Calculated properties

At the r²SCAN level, La2Ni4InAs3 in P-4m2 shows an intraband plasma frequency of 3.74 eV, a Fermi velocity v_F (rms) of 4.45 ×10⁵ m/s, a ρ_0 × λ of 16.6 ×10⁻¹⁶ Ω m², a ħω_p,min of 3.11 eV, a maximum plasma energy ħω_p of 4.02 eV and a ρλ product along the best axis of 14.3 ×10⁻¹⁶ Ω m².

According to r²SCAN, ScRhBi in F-43m has an intraband plasma frequency of 4.43 eV, a Fermi velocity v_F (rms) of 4.38 ×10⁵ m/s and a ρ_0 × λ of 11.7 ×10⁻¹⁶ Ω m².

According to r²SCAN, Ba6Ag5In in Immm has an intraband plasma frequency of 2.89 eV, a Fermi velocity v_F (rms) of 3.64 ×10⁵ m/s, a ρ_0 × λ of 23.3 ×10⁻¹⁶ Ω m², a ħω_p,min of 2.65 eV, a maximum plasma energy ħω_p of 3.23 eV and a ρλ product along the best axis of 19.3 ×10⁻¹⁶ Ω m².

At the r²SCAN level, YPdSn3 in I4mm shows an intraband plasma frequency of 4.03 eV, a Fermi velocity v_F (rms) of 7.82 ×10⁵ m/s, a ρ_0 × λ of 24.5 ×10⁻¹⁶ Ω m², a ħω_p,min of 2.51 eV, a maximum plasma energy ħω_p of 4.61 eV and a ρλ product along the best axis of 18.9 ×10⁻¹⁶ Ω m².